First-principles data

(dimethylamino)trimethylgermane at 150 °C | B3LYP-D3(BJ) saddle energies with OrbMol vibrations in transition-state theory and a hole-coating simulation | log₁₀ of the exposure needed for conformal coating of the hole (Pa·s): 3.39
GeMe(OMe)2(NHMe), 200 °C | B3LYP-D3(BJ) saddle energies with OrbMol vibrations in transition-state theory and a hole-coating simulation | log₁₀ of the exposure needed for conformal coating of the hole (Pa·s): 2.15
GeMe3(NEt2), 100 °C | B3LYP-D3(BJ) saddle energies with OrbMol vibrations in transition-state theory and a hole-coating simulation | log₁₀ of the exposure needed for conformal coating of the hole (Pa·s): 4.15
1,1,1-trifluoro-N-methylsilanamine at 230 °C | B3LYP-D3(BJ) saddle energies with OrbMol vibrations in transition-state theory and a hole-coating simulation | log₁₀ of the exposure needed for conformal coating of the hole (Pa·s): 7.59